When PAsO4 [Pnma] (-3% biaxial strain in the (100) plane, other dimensions held) is calculated with rev-vdW-DF2 (remark: doubtful), the hole mass (harmonic mean over directions) is 2.829 m_e. We ran PBEsol on Pb2ZrBa3O9 [P-3m1] (remark: doubtful) and found that its hole mass (harmonic mean over directions) is 1.114 m_e. When TiZrSr2O6 [P4/mmm] (at 3 GPa) is calculated with PBE (remark: doubtful), the hole mass (harmonic mean over directions) is 1.288 m_e. We ran vdW-DF-cx on Cd4Sb6ICl [C2] and found that its hole mass (harmonic mean over directions) is 0.603 m_e. When YSc3B2N6 [Cm] is calculated with r2SCAN+rVV10, the hole mass (harmonic mean over directions) is 1.496 m_e. When Cd3SeTe2 [I-4m2] is calculated with PBE, the hole mass (harmonic mean over directions) is 0.120 m_e. We ran mBJ on tetragonal YOCl [P4/nmm] (+3% biaxial strain in the (001) plane) (remark: doubtful) and found that its hole mass (harmonic mean over directions) is 1.234 m_e. We ran AM05 on Ti2N2O [Cmc2_1] (-1.5% biaxial strain in the (010) plane) (remark: doubtful) and found that its hole mass (harmonic mean over directions) is 1.976 m_e. When SnSi7C8 [P3m1] is calculated with PBE, the hole mass (harmonic mean over directions) is 0.621 m_e. When Zr2CaPbO6 [P4/mmm] is calculated with rev-vdW-DF2 (remark: doubtful), the hole mass (harmonic mean over directions) is 1.862 m_e. When Ge4S2SeTe [Pm] (+2% biaxial strain in the (001) plane) is calculated with LDA, the hole mass (harmonic mean over directions) is 0.525 m_e, the energy relative to the unstrained cell is 4.436 meV/atom and the mean in-plane stress, positive in tension is 1.695 GPa. When Mg4CBr4 [I4/mmm] is calculated with r2SCAN (remark: doubtful), the hole mass (harmonic mean over directions) is 0.520 m_e. When Y2O3 [P21/m] (+1.5% biaxial strain in the (010) plane) is calculated with GLLB-SC, the hole mass (harmonic mean over directions) is 1.487 m_e. We ran PBEsol+D3 on Al4PAs3 [Amm2] and found that its hole mass (harmonic mean over directions) is 0.254 m_e. When a free-standing 2D crystal of SnS2 (+1% biaxial strain in its plane) is calculated with PBEsol, the hole mass (harmonic mean over directions) is 0.460 m_e, the energy relative to the unstrained cell is 1.813 meV/atom and the mean in-plane stress, positive in tension is 0.889 N/m. We ran r2SCAN+rVV10 on PbTeO3 [P2_1/m] and found that its hole mass (harmonic mean over directions) is 2.281 m_e. When chalcopyrite MgSiAs2 is calculated with PBE, the hole mass (harmonic mean over directions) is 0.226 m_e. When Zr3Ge3N8 [R3] is calculated with PBEsol (remark: doubtful), the hole mass (harmonic mean over directions) is 2.455 m_e. When ZrPbO3 [Amm2] (-1% uniaxial strain along [010]) is calculated with PBEsol, the hole mass (harmonic mean over directions) is 0.582 m_e. We ran PBE+rVV10L on GaAlB2As4 [Pmm2] (remark: doubtful) and found that its hole mass (harmonic mean over directions) is 0.653 m_e. We ran PBEsol on a sheet of HfZrS4 (+6% biaxial strain in its plane) (remark: doubtful) and found that its hole mass (harmonic mean over directions) is 1.076 m_e. We ran PBEsol on Sr3V2O8 [R-3m] (remark: doubtful) and found that its hole mass (harmonic mean over directions) is 1.943 m_e. We ran PBE+D3(BJ) on MgIn2SiO6 [P-6m2] (remark: doubtful) and found that its hole mass (harmonic mean over directions) is 8.751 m_e. We ran PBEsol on a free-standing 2D crystal of Sb2SeTe2 (-0.75% uniaxial strain along a shortest lattice vector) and found that its hole mass (harmonic mean over directions) is 0.271 m_e, its energy relative to the unstrained cell is 0.336 meV/atom and its uniaxial stress, positive in tension is -0.452 N/m. We ran PBE on Nb2LiKO6 [R3] (remark: doubtful) and found that its hole mass (harmonic mean over directions) is 2.971 m_e. We ran PBE+D3(BJ) on ZnAl2SiO6 [P-3m1] and found that its hole mass (harmonic mean over directions) is 1.367 m_e. When a free-standing 2D crystal of MoWS2Se2 (+2.25% biaxial strain in its plane) is calculated with PW91, the hole mass (harmonic mean over directions) is 2.309 m_e, the energy relative to the unstrained cell is 13.37 meV/atom and the mean in-plane stress, positive in tension is 3.130 N/m. When Ti3ZrO8 [C222] (+0.5% uniaxial strain along [010]) is calculated with PBEsol+U (remark: doubtful), the hole mass (harmonic mean over directions) is 2.703 m_e. When ZrGe2SiO8 [Imm2] (at 4 GPa) is calculated with PBE, the hole mass (harmonic mean over directions) is 1.570 m_e. We ran SCAN on chalcopyrite MgSiN2 (remark: doubtful: the differences between the cells may be largely numerical noise or rounding) and found that its hole mass (harmonic mean over directions) is 1.465 m_e. When MoLaZnTlO6 [F-43m] is calculated with AM05, the hole mass (harmonic mean over directions) is 1.091 m_e. When CSi5N8 [I-4] (-0.5% uniaxial strain along [001]) is calculated with LDA (remark: doubtful), the hole mass (harmonic mean over directions) is 1.450 m_e.